DFT results

* AuS2Ti [R-3m, no. 166]: r2SCAN elastic shear modulus 37 GPa, modulus of elasticity in tension 97 GPa
* Gd2Pt15Cd3 [R-3m]: r2SCAN elastic shear modulus 59 GPa, modulus of elasticity in tension 161 GPa
* KPbBi [Pnma]: r²SCAN+rVV10 elastic shear modulus 6 GPa, modulus of elasticity in tension 17 GPa
* CmHfTa3C5 [R3m, no. 160]: r2SCAN elastic shear modulus 194.4 GPa, modulus of elasticity in tension 467 GPa
* CuO3V [Im-3, no. 204]: r2SCAN elastic shear modulus 110 GPa, modulus of elasticity in tension 287 GPa
* BaPdZnP2 [I-4m2]: r2SCAN elastic shear modulus 26.8 GPa, modulus of elasticity in tension 70.9 GPa
* Na2O2·2H2O [C2/m, no. 12]: r²SCAN+rVV10 elastic shear modulus 23 GPa, modulus of elasticity in tension 59 GPa
* Ge2MgY2 [P4/mbm, no. 127]: r2SCAN elastic shear modulus 61 GPa, modulus of elasticity in tension 146 GPa
* LiYGa4 [P-6m2]: r2SCAN elastic shear modulus 55 GPa, modulus of elasticity in tension 130 GPa
* Lu4Ga2O [I4/mmm]: r2SCAN elastic shear modulus 61.3 GPa, modulus of elasticity in tension 149 GPa
* CaO13U4 [P-1, no. 2], no spin: r2SCAN elastic shear modulus 44 GPa, modulus of elasticity in tension 111 GPa
* Mn2Ta [P63/mmc, no. 194], no spin: r2SCAN elastic shear modulus 76 GPa, modulus of elasticity in tension 209 GPa
* FeGeTa [Ima2, no. 46], no spin: r2SCAN elastic shear modulus 96 GPa, modulus of elasticity in tension 252 GPa
* A15 RhV3: PBE elastic shear modulus 106 GPa, modulus of elasticity in tension 274 GPa
* RbCuWS4 [I-4]: r2SCAN elastic shear modulus 11 GPa, modulus of elasticity in tension 27 GPa
* IPtSb [P42/mmc, no. 131]: r²SCAN+rVV10 elastic shear modulus 18 GPa, modulus of elasticity in tension 47 GPa
* AlRe2W [Fm-3m, no. 225]: r2SCAN elastic shear modulus 135 GPa, modulus of elasticity in tension 354 GPa
* Au7Nb5 [P3m1, no. 156]: r2SCAN elastic shear modulus 61 GPa, modulus of elasticity in tension 166 GPa
* NaO3Ta [R-3, no. 148]: r2SCAN elastic shear modulus 44.9 GPa, modulus of elasticity in tension 116 GPa
* CuO2Pd [Pmna, no. 53]: r2SCAN elastic shear modulus 41 GPa, modulus of elasticity in tension 115 GPa
* EuRe4B4 [P42212]: PBE elastic shear modulus 123 GPa, modulus of elasticity in tension 317 GPa
* CuMgPdPt [I4/mmm, no. 139]: r2SCAN elastic shear modulus 52 GPa, modulus of elasticity in tension 140 GPa
* OPb [Pmn21, no. 31]: r²SCAN+rVV10 elastic shear modulus 12 GPa, modulus of elasticity in tension 32 GPa
* BaSrGa4H4 [P-3m1]: r2SCAN elastic shear modulus 43.5 GPa, modulus of elasticity in tension 100 GPa